First-principles data

| Compound | Symmetry | Case | Method | Remark | Softest optical mode frequency at q = 0 (negative if unstable) [cm-1] |
|---|---|---|---|---|---|
| Ag5Zn3 | P2/m | - | MACE-MPA-0 (machine-learned potential) | - | 47.53 |
| Au2InBi | Pmmm | - | PET-OMat-S (machine-learned potential) | - | 22.78 |
| AsInO3 | Pnma | - | PBEsol | - | 82.39 |
| MgNb2S4 | Pnnm | - | PET-OMat-S (machine-learned potential) | - | 58.36 |
| U2N2Se | P-3m1 | - | MACE-MPA-0 (machine-learned potential) | - | 88.67 |
| ZnFeHf4 | P4/mmm | - | PBEsol | - | 56.91 |
| Hf4MoS8Te2 | P3m1 | - | rVV10 | - | 13.23 |
| LaCoIr | Imma | at 5 GPa | MACE-MPA-0 (machine-learned potential) | - | 69.96 |
| Al3InP2Sb2 | Cmm2 | - | PBEsol | - | 58.54 |
| Ta2GaAlO8 | Cm | - | MACE-MPA-0 (machine-learned potential) | - | 83.98 |
| Sn3GaMg4Ba2 | P-4m2 | - | PET-OMat-S (machine-learned potential) | - | -32.15 |
| C20H14N2O8 | P-1 | P = 8 GPa | rVV10 | doubtful: the cell isn't fully relaxed | 51.82 |
| HgBr2 | Cmc21 | - | rev-vdW-DF2 | - | 14.82 |
| Ti2W2C3 | R-3m | - | PBEsol | - | 76.11 |
| CdPbSn2Se4 | Cmmm | - | vdW-DF-cx | - | 33.50 |
| C14H10B2Cl4O4 | P-1 | - | r2SCAN+D3(BJ) | - | 52.17 |
| WV6Si | Pm-3 | - | HSEsol | - | 124.0 |
| CrCo3S4 | P-43m | - | PET-OMat-S (machine-learned potential) | - | 121.4 |
| Fe2YSrO5 | P4/mmm | - | PBEsol | - | 83.19 |
| Ru5NbC4 | P4/mmm | - | PET-OMat-S (machine-learned potential) | - | -217.3 |
| C9H5F3MoO3 | P1 | - | PET-OMat-S+D3(BJ) (machine-learned potential) | - | 41.77 |
| In3Mg2 | R-3m | - | PBEsol | - | 40.54 |
| CuHf3 | P4/mmm | - | SevenNet-0 (machine-learned potential) | - | 74.29 |
| Cd5Hg2Te7 | R3m | - | MACE-MPA-0 (machine-learned potential) | - | 14.14 |